- Pd2NiSn4 [R-3m], (10-11) surface, 3.6 Å film: MACE-MPA-0 (machine-learned potential) surface formation energy 0.61 J m-2